{"formula": "Zr4Pd2BiSb5", "sg": "I-42m, tetragonal", "xc": "r2SCAN", "remark": "doubtful", "energy of mixing from Zr2PdSb3 and Zr2PdBi3 in the P-4m2 structure [meV/atom]": 15.89}